We ran HISS on (O₂)_i in a-InGaZnO₄ (3 K/ps quench) (cavity-adjacent site, triplet η¹-O₂ on Zn when q = 0, r(Zn–O) = 2.43 Å, terminal O not metal-coordinated) (remark: a learned potential made the glass; not checked against measurements, and a related check on crystals missed; one site in one model; includes a lasting rearrangement of the glass) and found that its effective correlation energy U is 0.28 eV.
We ran DFT-r2SCAN on Be on Si's site in α-quartz SiO2 (P3221) (net spin 0 μB at charge 0 and 1 μB at charge -1) (remark: the spin is unsure; a lower electronic state was found; one vibration describes it poorly; such barriers missed their lab check, and real ones can be far lower) and found that its classical capture barrier from the configuration-coordinate curves (hole capture at charge -1) is 0.04 eV.